Computed values

compound  system  method  remark  result
TiCl4 on Ge(100)(2×1) with a single OH and a single H on each dimer, the OH groups aligned on one side of the row  0.78 intact molecules per nm²  r2SCAN+rVV10  -  shortest bond from adsorbate Ti to surface O 2.08 Å; shortest hydrogen bond (O-H···Cl, from the surface's H to the acceptor) 2.54 Å; largest change in Ti-Cl bond length on adsorption 0.096 Å
Ti(OiPr)4 adsorbed on Mo(110), with half a layer of O in threefold hollows (2×1)  0.55 intact molecules per nm²  rev-vdW-DF2  at best metastable, as a reacted form is lower in r2SCAN+rVV10  shortest bond from adsorbate Ti to surface O 2.10 Å
Ti(OEt)4 adsorbed on α-cristobalite SiO2(101) with 4.9 single silanols per nm²  0.61 intact molecules per nm²  r2SCAN+rVV10  -  shortest bond from adsorbate Ti to surface O 2.43 Å; shortest hydrogen bond (O-H···O, from the surface's H to the acceptor) 1.66 Å; largest change in Ti-O bond length on adsorption 0.088 Å; largest change in C-O bond length on adsorption 0.026 Å
Ti(OMe)4 adsorbed on amorphous Al2O3 with 7.2 OH per nm²  0.90 intact molecules per nm²  r2SCAN+rVV10  one small patch, and a learned potential made the glass; the surface is metastable, as it has a lower form  shortest bond from adsorbate Ti to surface O 2.36 Å; shortest bond from adsorbate O to surface Al 1.88 Å; shortest hydrogen bond (O-H···O, from the surface's H to the acceptor) 1.65 Å; largest change in Ti-O bond length on adsorption 0.149 Å; largest change in C-O bond length on adsorption 0.034 Å